When YAlCO in P63mc is calculated with MS-B86bl, the theoretical band gap is 1.6 eV.
When GeBiF5 in C2/c is calculated with WC, the theoretical band gap is 2.7 eV.
When CdPbF6 in R-3 (on the lattice of MgPbF6) is calculated with DD-r2SCANH, the theoretical band gap is 6.8 eV.
We ran GW (G0W0@HSE06) on Ag2ZnSnTe4 in I-4 and found that its theoretical band gap is 1.0 eV.